Calculated properties

Formula	Space group	System	Method	Remark	Result
bare Ru(0001) slab	-	surface Ru atom (bonded to 9 Ru, and to 2 C of the adsorbate; 0.1 Å above the adsorbate-free surface's top heavy atom; one of 2 alike) beside intact adsorbed 3-hexyne, surface coverage 0.99 nm⁻²	r2SCAN on r2SCAN+rVV10 geometries	-	Bader charge of Ru (ground state) 0.13 e; Bader charge of Ru (with the core hole, counting its charge) -0.18 e
HfB2	P6/mmm	Ru on Hf's site	DFT-r2SCAN	-	Bader charge of Ru 0.21 e; magnetic moment of Ru 0.49 μB; relaxation volume -3.3 Å³; shortest Ru-B distance 2.50 Å; shortest Ru-Hf distance 3.12 Å
TMS-functionalized α-cristobalite SiO2(101) with 2.4 O-TMS and 2.4 OH per nm²	-	Ru atom (in O4Ru; bonded to 4 O) of reacted RuO4 (turned into CH3O4Ru (with CH3 from the slab, on Si)), surface coverage 0.61 nm⁻²	r2SCAN on r2SCAN+rVV10 geometries	one of several forms of this termination; other products may be lower	Bader charge of Ru (ground state) 1.91 e
bare RuAl(110)	-	surface Ru atom (bonded to H, 6 Al and 4 Ru; level with the adsorbate-free surface's top heavy atom; one of 2 alike) beside reacted HBr (split into Br (on Al and Ru) and H (on Ru)), coverage 1.00 per nm²	r2SCAN on r2SCAN+rVV10 geometries	other products may be lower	Bader charge of Ru (ground state) -1.59 e; Bader charge of Ru (with the core hole, counting its charge) -1.46 e
titanium(III) nitride	Fm-3m, no. 225	Ru interstitial (Ru(i))	DFT-r2SCAN	-	Bader charge of Ru 0.16 e; magnetic moment of Ru 0.0 μB; relaxation volume 23.9 Å³; shortest Ru-N distance 1.96 Å; shortest Ru-Ti distance 2.05 Å
Ru_i in amorphous ZrO2	-	q = +4, average of the lowest-energy sites of the cells	DFT-r2SCAN	a learned potential made the glass	Bader charge of Ru 1.83 e; net spin moment 2 μB
one Ru atom on free-standing monolayer 1H-WS2 with two neighbouring empty S columns	-	where it lands	r2SCAN+rVV10	-	Bader charge of Ru 0.05 e; Hirshfeld moment of Ru 1.76 μB; net spin moment 2 μB; shortest Ru-W distance 2.50 Å; shortest Ru-S distance 2.66 Å
metallic silver	Fm-3m, no. 225	substitutional Ru on the Ag site at the maximum of the generalized stacking fault energy (GSFE) curve for 1/6[11-2] slip on the (111) plane	DFT-r2SCAN	-	Bader charge of Ru (on the site nearest the fault plane) 0.04 e; distance from Ru to its nearest atom (on the site nearest the fault plane) 2.813 Å; Bader charge of Ru (far from the fault) 0.04 e; distance from Ru to its nearest atom (far from the fault) 2.878 Å; relaxation volume (far from the fault) -2.8 Å³
Si(111), with one H on each top Si atom	-	Ru atom (in H2O4Ru; bonded to 4 O, and to 3 Si of the surface) of reacted RuO4 (split into Ru (on Si), 2 × OH (with H from the slab, on Si) and 2 × O (on Si)), coverage 0.87 per nm²	r2SCAN on r2SCAN+rVV10 geometries	other products may be lower; less sure, as electrons probably drifted into a level that the hole pulls down	Bader charge of Ru (with the core hole, counting its charge) 0.30 e; adsorbate's gain of Bader electrons with the core hole (which overstates the charge transfer) 0.70
one excess Ru atom in hydrogenated a-SiCN at 21 at.% H	-	in charge state 0, mean value across supercells	DFT-r2SCAN	the glass is a bond-switching model; the guest binds to a flaw of the glass in some cells	Bader charge of Ru (at the start of migration) -0.24 e; net spin moment (at the start of migration) 0 μB; distance from Ru to its nearest atom (at the start of migration) 1.77 Å; strain energy of the glass (at the start of migration) -0.94 eV
Ru_i in amorphous Cu50Zr50	-	initially placed in the largest voids and relaxed, averaged over sites	DFT-r2SCAN	a learned potential made the glass	Bader charge of Ru (at rest) -1.78 e; Bader volume of Ru (at rest) 22.2 Å³; magnetic moment of Ru (at rest) 0.0 μB; distance from Ru to its nearest atom (at rest) 2.47 Å
an extra Ru atom in amorphous Nb2O5	-	charge +2, mean over cells' lowest sites	DFT-r2SCAN	a learned potential made the glass; an electronic state is unsure	Bader charge of Ru 1.33 e; net spin moment 0 μB